{"compound": "ferroelectric Pca2_1 Hf0.5Zr0.5O2(001) film sandwiched between Mo(110) electrodes under short-circuit conditions", "system": "8 cation planes thick, ordered alloy, bcc Mo strained to fit the film, abrupt single-domain model, polarization counted from cubic fluorite, with V in place of all the outermost cations and 1/2 O added for each outermost cation at its top interface, polarized toward the top interface", "method": "PBEsol with a finer k-mesh on r2SCAN+rVV10 geometries", "remark": "the same calculation in HSE06 missed its lab check; sensitive to spin", "electron Schottky barrier height with polarization pointing away from the interface [eV]": 1.43, "electron SBH at the interface on the head side of the polarization vector [eV]": 2.00, "p-type Schottky barrier with polarisation pointing away from the interface [eV]": 2.63, "p-type SBH (polarization into the interface) [eV]": 2.06}
{"compound": "Ge-O bond breaking by H2O in the water-solvated GeH(SiH3)2-OH cluster model of SiGe", "system": "3 further explicit waters, in pure water, associative path", "method": "r2SCAN-D4/SMD//B3LYP-D4", "remark": "this method missed its lab check", "Gibbs energy change ΔG for forming the prereaction complex from the separated reactants at 25 °C [kJ mol⁻¹]": 11.5, "ΔG(separated reactants → intermediate adduct) at 25 °C [kJ mol⁻¹]": 93.3, "free energy of the product complex with respect to the isolated reactants at 25 °C [kJ mol⁻¹]": 13.9}
{"compound": "aqueous cleavage of the Si-H bond of Si(OSiH3)(SiH3)2-H (a cluster model of silicon's native oxide) by HF with H3O⁺", "system": "3 further explicit waters, etchant at 1 mol/L, its parts already together, associative path", "method": "r2SCAN-D4/SMD//B3LYP-D4", "remark": "this method missed its lab check", "free energy of the product complex with respect to the isolated reactants at 25 °C [kJ mol⁻¹]": -56.5}
{"compound": "Ga2O3 in the amorphous phase", "system": "O atom (bonded to 3 Ga; 3.26 Å from the defect) at an O vacancy (charge +2; the missing O was bonded to 3 Ga; nearest metals Ga at 2.4 Å, Ga at 2.7 Å, Ga at 2.8 Å, Ga at 3.0 Å and Ga at 3.0 Å)", "method": "LAK on r2SCAN geometries", "remark": "such values missed their lab check; a learned potential made the glass", "C_Q (e²qQ/h) of ¹⁷O [MHz]": 3.62}
{"compound": "α-quartz silica", "space_group": "P3221", "system": "P_Si-Zr_Si pair, charge 0, spin 1/2, about C1 symmetry", "method": "PBEsol on HSE06 geometries", "remark": "this charge is never the stable one", "combined contribution of all oxygen atoms to the net spin magnetisation [electrons]": 0.44, "combined contribution of all phosphorus atoms to the net spin magnetisation [electrons]": 0.52, "combined contribution of all silicon atoms to the net spin magnetisation [electrons]": 0.03, "combined contribution of all zirconium atoms to the net spin magnetisation [electrons]": 0.00}
{"compound": "the reaction Pt(CH3)2(CO)2(g) + 5/3 O3(g) → Pt(s) + 2/3 CO2(g) + 2 CO(g) + 5/3 O2(g) + 4/3 CH4(g) + 1/3 H2O(g)", "method": "CCSD(T) with measured sublimation enthalpies", "298 K reaction enthalpy [eV]": -7.05}
{"compound": "amorphous In-Ga-Zn oxide (In:Ga:Zn = 10:1:1)", "system": "O atom (bonded to 4 In; 3.49 Å from the defect) at interstitial H (charge -1; as H on metal; nearest metals In at 1.8 Å, Ga at 2.3 Å, In at 2.9 Å, In at 2.9 Å and In at 3.7 Å)", "method": "LAK on r2SCAN geometries", "remark": "such values missed their lab check; a learned potential made the glass; usually not the lowest form at this charge", "C_Q (e²qQ/h) of ¹⁷O [MHz]": 2.74}
{"compound": "gas-phase reaction LaCp2(NH2) → LaCp2 + NH2", "method": "a collision-limit estimate on ωB97M(2)//PBE0-D3(BJ)", "remark": "not checked against measurements", "upper limit of log10 k∞ (k∞ in s⁻¹) at 200 °C": -25.7, "upper limit of log10 k∞ (k∞ in s⁻¹) at 300 °C": -18.2, "upper limit of log10 k∞ (k∞ in s⁻¹) at 400 °C": -12.8}
{"compound": "ZnSnO3 glass", "system": "reaction Sn-O + H2 → Sn-H + H-O of one molecule with one Sn-O bond, at one 1.96 Å bond picked for a low transition state, with the attacked Sn bonded to 5 O, and the leaving O to 2 Zn and 1 Sn at angles of 104° and 124° to the bond", "method": "r2SCAN+rVV10", "remark": "a learned potential made the glass; reducing the cations instead may be far more favourable; the attacked bond doesn't fully break; the energy may include a settling of the glass", "ZPE correction to the reaction energy (from the gas-phase molecule and pristine glass) [eV]": 0.22}
{"compound": "zinc-blende boron arsenide", "system": "substitutional vanadium impurity at the B site, net spin 2 μB at charge 0 and 3 μB at charge -1, in a metastable form at charge -1", "method": "DD-r2SCAN", "remark": "from an extrapolated curve; such barriers missed their lab check, and real ones can be far lower", "height of the crossing point above the initial-state minimum in the configuration coordinate diagram, electron capture at q = 0 [eV]": 0.00}
{"compound": "ferroelectric Pca2_1 ZrO2(001) film sandwiched between Mo(110) electrodes under short-circuit conditions", "system": "8 cation planes thick, bcc Mo strained to fit the film, abrupt single-domain model, polarization counted from cubic fluorite, with 1/2 O removed for each outermost cation at its top interface", "method": "TASK on r2SCAN+rVV10 geometries", "remark": "not checked against measurements", "interface-averaged electron Schottky barrier in the up-polarized state minus that in the down-polarized state [eV]": -0.19}
{"compound": "4H-silicon carbide", "system": "S_C-V_Si pair, 4H polytype, charge 0, spin 1, on the hexagonal site of C and the hexagonal site of Si, about Cs symmetry, nucleus: Si with 4 C at 1.83 to 1.90 Å, 1.83 Å from the atom with the most spin, mean of 2 alike", "method": "r2SCAN on HSE06 geometries", "spin-up minus spin-down electron count in the atom's Voronoi cell [electrons]": -0.001}
{"compound": "antimonselite (antimony selenide)", "system": "C_Se, on the 4c site with 3 Sb neighbours at a mean 2.87 Å", "method": "DD-RSH-CAM", "distance between C and its nearest neighbor Se in the +4 charge state [Å]": 1.82, "C off-site displacement, q = +4 [Å]": 3.22, "distance between C and its nearest neighbor Se in the +2 charge state [Å]": 1.80, "C off-site displacement, q = +2 [Å]": 0.48, "distance between C and its nearest neighbor Sb in the -2 charge state [Å]": 2.10, "C off-site displacement, q = -2 [Å]": 0.69}
{"compound": "layered hexagonal (held flat) ZnO with Be on 25% of the cation sites", "system": "clamped to the wurtzite phase's (0001) plane at -1% biaxial strain, one quasi-random Zn36Be12O48 cell", "method": "r2SCAN+rVV10", "remark": "not checked against measurements", "total energy difference with respect to the wurtzite-phase film [meV per formula unit]": 266.5}
{"compound": "cubic indium phosphide", "space_group": "F-43m", "system": "O_P-O_P pair, charge 0, C2v symmetry", "method": "r²SCAN", "average O–In bond length (3 bonds) for the second of the defect's two O atoms (64-site supercell, single k-point) [Å]": 2.221, "average O–In bond length over 3 bonds to one of the defect's two O atoms in a 64-site supercell with one k-point [Å]": 2.208, "net μ_spin [Bohr magnetons]": 0}
{"compound": "Pca2₁ ZrO2 with 12.5% Ti on the cation sites", "system": "(001) film at -2% biaxial strain, one quasi-random Zr28Ti4O64 cell, uniform polarization reversal through the tetragonal structure", "method": "r²SCAN", "remark": "not checked against measurements", "polarization reversal barrier [meV per formula unit]": 51.3, "energy offset of the reversed-polarization state from the starting state, without dopant migration [meV per formula unit]": 3.2, "Ps along c (ΔP/2) [μC/cm2]": 59.2}
{"compound": "alpha-alumina", "system": "Ca_Al-Hf_Al pair, charge -1, spin 1/2, about C3 symmetry", "method": "PBEsol on HSE06 geometries", "combined contribution of all aluminum atoms to the net spin magnetisation [electrons]": 0.06, "combined contribution of all calcium atoms to the net spin magnetisation [electrons]": 0.08, "combined contribution of all hafnium atoms to the net spin magnetisation [electrons]": 0.53, "combined contribution of all oxygen atoms to the net spin magnetisation [electrons]": 0.34}
{"compound": "amorphous In-Ga mixed oxide with a molar In-to-Ga ratio of 1:5", "system": "O atom (of those within 4 Å) whose 1s level changes most at an O vacancy (charge 0)", "method": "LAK ΔSCF on r2SCAN geometries", "remark": "not checked against measurements; a learned potential made the glass; some sites include a lasting rearrangement of the glass", "O 1s ⟨ΔEb⟩ over 32 sites (zero at the mean O binding energy of the film without defects) [eV]": -0.17, "O 1s core-level binding energy shift relative to the O average in the defect-free film (minimum over 32 sites) [eV]": -1.39, "O 1s core-level shift (CLS) from the mean O 1s BE of the defect-free film, maximum across 32 sites [eV]": 1.03, "O 1s XPS BE shift variability between sites (1 SD, n = 32) [eV]": 0.59, "mean O 1s core-level binding-energy shift over the 4 sites bonded to 2 Ga (relative to the O mean in the defect-free film) [eV]": -1.09, "mean O 1s core-level binding-energy shift over the 15 sites bonded to 3 Ga (relative to the O mean in the defect-free film) [eV]": 0.13}
{"compound": "a-Al2O3-coated a-In3GaZn2O8", "system": "Al atom (bonded to 4 O at 1.74 to 1.80 Å; 4.0 Å from the defect's centre; 4.9 Å into the amorphous Al2O3 from the interface) at an O vacancy with added H (charge +3; 4.7 Å into the amorphous Al2O3 from the interface) in a stack", "method": "PBEsol ΔSCF on HSE06 geometries", "remark": "atoms' shifts narrowly missed their lab check; one small model of the interface; includes a wider rearrangement of the stack; atoms move off their sites; the passivant doesn't stay bonded at the defect; the frozen core made Al's shifts 12% off in test molecules", "Al 2p binding energy shift with respect to the same atom without the defect [eV]": 1.19, "initial-state Al 2p binding energy shift relative to the same atom in the defect-free structure [eV]": 1.15, "Al 2p ΔBE, final-state part (with defect minus without, same atom) [eV]": 0.04}
{"compound": "amorphous ZrSiO4", "system": "one H2O molecule", "method": "PBE0-D3(BJ) on r2SCAN+rVV10 geometries", "remark": "not checked against measurements; a learned potential made the glass; for the intact gas, which may also react with the glass; in some cells one of the path's saddles is unconfirmed, so the barrier may be too low, or a lower path may be missing", "overall permeation barrier along the optimal minimum-energy path (MEP) through the glass, referenced to the isolated gas species (5-cell median) [eV]": 0.66, "median diffusion barrier over 5 cells (highest point on the lowest-barrier path through the glass, relative to the lowest-energy site) [eV]": 1.67}
{"compound": "shorted FeCAP made of (001)-oriented Pca21 Hf0.5Zr0.5O2 and (100)-oriented, oxygen-terminated RuO2 electrodes", "system": "8 cation planes thick, ordered alloy, rutile RuO2 strained to fit the film, abrupt single-domain model, polarization counted from cubic fluorite, with 1/2 O added and 1/2 H added for each outermost cation at its top interface, polarized toward the top interface", "method": "spin-polarized r2SCAN+rVV10 on geometries relaxed without spin", "remark": "the same calculation in HSE06 missed its lab check; sensitive to spin", "electron Schottky barrier height with polarization pointing away from the interface [eV]": 3.78, "electron SBH at the interface on the head side of the polarization vector [eV]": 3.86, "p-type Schottky barrier with polarisation pointing away from the interface [eV]": 0.88, "p-type SBH (polarization into the interface) [eV]": 0.80}
{"compound": "mono-H-terminated Si(100)-(2×1) (one H bonded to each dimer atom)", "system": "etch step (*Si)2(*SiH)SiCl + Cl2(g) → (*Si)(*SiH)SiCl2 + *SiCl (Cl2 breaking the Si-Si back bond), 1.18 nm² cell", "method": "r2SCAN+rVV10", "length of the new Si-Cl bond in the product (shorter of two) [Å]": 2.10, "length of the new Si-Cl bond in the product (longer of two) [Å]": 2.15}
{"compound": "C_Hf near the a-HfO2/a-InGaZn4O7 interface", "system": "1.2 Å into the amorphous HfO2 from interface 1, at a site bonded to 5 O, Fermi level at the VBM of amorphous InGaZn4O7, against graphite and hcp Hf", "method": "HSE06", "remark": "one site in one model; includes a wider rearrangement of the stack; a hybrid's energy for a metal is a doubtful reference; not checked against measurements", "formation energy (q = +2) [eV]": 3.44, "formation energy (q = +1) [eV]": 5.72}
{"compound": "RuTi", "space_group": "Pm-3m", "system": "vacancy-mediated migration of In, on Ti's site, paired with a vacancy of Ti", "method": "RPBE on r2SCAN geometries", "remark": "the same calculation in r2SCAN missed its lab check; an upper bound", "diffusion activation energy at constant vacancy concentration [eV]": 2.49}